amorphous InGaZnO4 (cooled at 270 K/ps), Ga atom (bonded to 4 O; 2.55 Å from the defect) at interstitial H (charge -1; as a hydroxyl; nearest metals Zn at 2.4 Å, Ga at 2.4 Å, Ga at 2.5 Å, In at 2.7 Å and Zn at 2.7 Å) by DFT (r2SCAN) (remark: not checked against measurements; a learned potential made the glass; the structure isn't a minimum in HSE06; it may ionize in a larger cell; metals trap two of the electrons, and in HSE06 such forms are almost never as stable as charge +1; without the cell's charged background, about 0.2 eV higher per unit of positive charge; with the core hole its sign may differ) -> initial-state Ga 1s core-level shift (CLS) from the mean Ga binding energy in the defect-free film -0.24 eV, initial-state ΔBE(Ga 1s) vs. the same atom without the defect -0.10 eV